Computed values

r²SCAN run on Ti10Al3Sb3 (P-62m) finished: lightness in the CIE L*a*b* color space = 78, redness (a*) = 1, CIELAB yellow-blue coordinate b* = 11, CIE 1976 a,b chroma = 11
r²SCAN run on ThRhSiH (#129) finished: lightness in the CIE L*a*b* color space = 74, redness (a*) = 0.00, CIELAB yellow-blue coordinate b* = 0.00, CIE 1976 a,b chroma = 1